DFT results

barium holmium ruthenium oxide (Ba2HoRuO6) (Fm-3m, No. 225)
functional: r²SCAN
⟨V_Bader⟩(Ba): 22.3 Å³
⟨V_Bader⟩(Ho): 12.3 Å³
⟨V_Bader⟩(Ru): 9.6 Å³
⟨V_Bader⟩(O): 13.0 Å³